DFT results

* Nb3Fe/ZrO2 interface: DFT-r2SCAN (remark: a learned potential made the glass; this method failed a lab check: effective work function on HfO₂) effective gate work function φm,eff 3.848 eV